Simulation summary

a-Al2O3 slab with 7.2 surface OH per nm², Mo(CO)6 adsorbed on a full inhibitor layer of methanesulfonic acid (bound by MeSO3H + OH* → CH3SO3* + H2O; 3.6 per nm²), 1.11 nm² cell / r2SCAN+rVV10 (remark: one patch of a glass that a learned potential made; the slab has a lower form) / shortest distance from the molecule's O to an inhibitor's H 2.32 Å / height of the precursor's Mo above the undisturbed layer's top heavy atom 1.2 Å / net Bader charge of the adsorbed molecule -0.01 e